First-principles data

With DFT (r2SCAN), we obtain for Mo₃WCr₉ (R3m) a density of states within about 0.4 eV of the Fermi level of 1.078 states/eV per atom and an energy of mixing from W4Cr9 and Mo4Cr9 in the R-3m structure of 1.368 meV/atom.
With PET-OMat-S (machine-learned potential), we obtain for Fe₆SiSn₂ (P-62m) a formation energy of 0.03 eV per atom.
With MS-B86bl, we obtain for a neutral Ga monovacancy in Sc₂Ga₂Al (P4/mbm) (simulation box of 30 atoms) a density of states within about 0.4 eV of the Fermi level of 0.468 states/eV per atom.
Calculations on Nb₄CoAs (P4/mcc) with DFT (r2SCAN) yield a density of states within about 0.4 eV of the Fermi level of 0.742 states/eV per atom.
Calculations on HfNi₃Zn₂ (P-3m1) with DFT (r2SCAN) yield a lattice constant a of 4.174 Å, a lattice constant c of 10.30 Å, a density of 10.38 g/cm³, a mean distance to the nearest neighbour of 2.492 Å and a shortest distance between two atoms of 2.401 Å.
Calculations on ZrTi2Pd3GeSi2 (Cm) with DFT-PBEsol yield a calculated band gap of 0.75 eV.
With PET-OMat-S (machine-learned potential), we obtain for MgAgP (F-43m) a shear modulus (Hill average) of 32.01 GPa, a Young's modulus (Hill average) of 80.74 GPa, an elastic constant C11 of 97.13 GPa, an elastic constant C12 of 35.96 GPa, an elastic constant C44 of 33.00 GPa and a Poisson's ratio (Hill average) of 0.261.
With r2SCAN+SOC, we obtain for a (1 0 1)-oriented Zr₄CuAs surface (P4/mcc) (slab thickness = 4.1 Å) a density of states within about 0.2 eV of the Fermi level of 1.047 states/eV per atom.
With DFT-PBEsol, we obtain for an Au atom occupying an Ag lattice site (next to 8 Ag and 4 Cu) in Ag₄Cu (I4/mmm) (site fraction 1/20) a density of states within about 0.4 eV of the Fermi level of 0.256 states/eV per atom.
With PET-OMat-S (machine-learned potential), we obtain for a neutral Ba monovacancy (next to 2 Ge, 3 I and 1 Te) in Ba₄GeTeI₂ (P2/m) (32-site supercell, all Δμ = 0 relative to the elemental phases) a formation energy of 2.50 eV.
Calculations on a (11-20)-oriented Ca₂Mg₂Cu surface (R-3m) (slab thickness = 10.4 Å) with DFT (r2SCAN) yield a mean distance to the nearest neighbour of 2.765 Å, a distance between the film's outermost nuclei of 7.990 Å and a shortest distance between two atoms of 2.637 Å.
With DFT-PBEsol, we obtain for KNa₂YBrCl₅ (P1) a formation energy of -2.07 eV per atom.
With rVV10, we obtain for a free-standing 2D crystal of Hf₃PtS₈ (P2/m) (2-layer) a cleavage energy of 0.40 J/m².
With hybrid DFT (HSE06), we obtain for a Ga atom occupying a W lattice site in Ba₃W₂O₉ (R-3c) (site fraction 1/4) (remark: doubtful) a substitution energy of 8.67 eV.
With hybrid DFT (HSE06), we obtain for a neutral La-on-In antisite in La₂InSi₂ (P4/mbm) (30-site supercell, all Δμ = 0 relative to the elemental phases) (remark: doubtful: it includes the strain energy of another functional's geometry) a formation energy of 0.15 eV.
Experimentally, Ni3B2 (phase not stated) has a density of 7.5 g/cm³ (pycnometric). With DFT-PBEsol, we obtain for Ni3B2 (C2/m) a density of 7.876 g/cm³, a mean distance to the nearest neighbour of 1.973 Å and a mean distance from Ni to its 4 nearest neighbours of 2.108 Å.